DFT results

[r2SCAN] FePt in I41/amd: mean Bader charge on iron atoms = 0.77 e, mean Bader charge on platinum atoms = -0.77 e
[r2SCAN] ScFe8Al3 in P3m1: mean Bader charge on scandium atoms = 1.49 e, mean Bader charge on iron atoms = -0.54 e, mean Bader charge on aluminum atoms = 0.96 e
[r2SCAN] Sr2YAsO6 in R-3: mean Bader charge on strontium atoms = 1.62 e, mean Bader charge on yttrium atoms = 2.19 e, mean Bader charge on arsenic atoms = 2.89 e, mean Bader charge on oxygen atoms = -1.39 e
[r2SCAN] Hf5O2N5 in C2/m: mean Bader charge on hafnium atoms = 2.38 e, mean Bader charge on oxygen atoms = -1.42 e, mean Bader charge on nitrogen atoms = -1.82 e
[r2SCAN] FeGeAsO in Pmc21: mean Bader charge on iron atoms = 1.02 e, mean Bader charge on germanium atoms = 0.91 e, mean Bader charge on arsenic atoms = -0.68 e, mean Bader charge on oxygen atoms = -1.25 e
[r2SCAN] BaSi6ON8 in Imm2: mean Bader charge on barium atoms = 1.60 e, mean Bader charge on silicon atoms = 3.21 e, mean Bader charge on oxygen atoms = -1.71 e, mean Bader charge on nitrogen atoms = -2.39 e
[r2SCAN+U] Sr2YCu3O6 in P4/mmm: mean Bader charge on strontium atoms = 1.60 e, mean Bader charge on yttrium atoms = 2.23 e, mean Bader charge on copper atoms = 0.86 e, mean Bader charge on oxygen atoms = -1.33 e
[r2SCAN+rVV10] C11H15N5S in P-1: mean Bader charge on carbon atoms = 0.45 e, mean Bader charge on hydrogen atoms = 0.12 e, mean Bader charge on nitrogen atoms = -1.36 e, mean Bader charge on sulfur atoms = -0.02 e
[r2SCAN] Zr3Pt2AuAl3 in P-62m: mean Bader charge on zirconium atoms = 1.71 e, mean Bader charge on platinum atoms = -3.23 e, mean Bader charge on gold atoms = -3.34 e, mean Bader charge on aluminum atoms = 1.55 e
[r2SCAN+rVV10] Tc2O5F4 in P21/c: mean Bader charge on technetium atoms = 2.75 e, mean Bader charge on oxygen atoms = -0.62 e, mean Bader charge on fluorine atoms = -0.60 e
[r2SCAN] YRhIn5 in P4/mmm: mean Bader charge on yttrium atoms = 1.48 e, mean Bader charge on rhodium atoms = -0.99 e, mean Bader charge on indium atoms = -0.10 e
[r2SCAN+rVV10] RaTe2 in I4/mcm: mean Bader charge on radium atoms = 1.44 e, mean Bader charge on tellurium atoms = -0.72 e
[r2SCAN] MgZnGeO4 in P4122: mean Bader charge on magnesium atoms = 1.76 e, mean Bader charge on zinc atoms = 1.37 e, mean Bader charge on germanium atoms = 2.45 e, mean Bader charge on oxygen atoms = -1.40 e
[r2SCAN] Ba2MgZn3Al4 in P-4m2: mean Bader charge on barium atoms = 1.16 e, mean Bader charge on magnesium atoms = 1.36 e, mean Bader charge on zinc atoms = -0.98 e, mean Bader charge on aluminum atoms = -0.18 e
[r2SCAN] Sr2Zn12Al5 in R-3m: mean Bader charge on strontium atoms = 1.30 e, mean Bader charge on zinc atoms = -0.43 e, mean Bader charge on aluminum atoms = 0.50 e
[r2SCAN] La5Au2Ga in I4/mcm: mean Bader charge on lanthanum atoms = 1.09 e, mean Bader charge on gold atoms = -1.80 e, mean Bader charge on gallium atoms = -1.83 e
[r2SCAN] CoGaSe3 in Pnma: mean Bader charge on cobalt atoms = 0.65 e, mean Bader charge on gallium atoms = 1.05 e, mean Bader charge on selenium atoms = -0.56 e
[r2SCAN] MgAg2In in P63/mmc: mean Bader charge on magnesium atoms = 1.56 e, mean Bader charge on silver atoms = -0.86 e, mean Bader charge on indium atoms = 0.17 e
[r2SCAN] CoRh2Al4 in P4/mmm: mean Bader charge on cobalt atoms = -1.06 e, mean Bader charge on rhodium atoms = -3.27 e, mean Bader charge on aluminum atoms = 1.90 e
[r2SCAN+U+rVV10] NaTlMnCl4 in P21/m: mean Bader charge on sodium atoms = 0.89 e, mean Bader charge on thallium atoms = 0.78 e, mean Bader charge on manganese atoms = 1.38 e, mean Bader charge on chlorine atoms = -0.76 e
[r2SCAN+U+rVV10] PbHgMnCl6 in P-31c: mean Bader charge on lead atoms = 1.37 e, mean Bader charge on mercury atoms = 0.98 e, mean Bader charge on manganese atoms = 1.47 e, mean Bader charge on chlorine atoms = -0.64 e
[r2SCAN] CaLa2Cu4Si4 in Immm: mean Bader charge on calcium atoms = 1.41 e, mean Bader charge on lanthanum atoms = 1.52 e, mean Bader charge on copper atoms = -0.45 e, mean Bader charge on silicon atoms = -0.66 e
[r2SCAN] Zr3Co6Ge2 in Im-3m: mean Bader charge on zirconium atoms = 1.31 e, mean Bader charge on cobalt atoms = -0.39 e, mean Bader charge on germanium atoms = -0.79 e
[r2SCAN] CaOsF6 in R-3: mean Bader charge on calcium atoms = 1.72 e, mean Bader charge on osmium atoms = 2.39 e, mean Bader charge on fluorine atoms = -0.68 e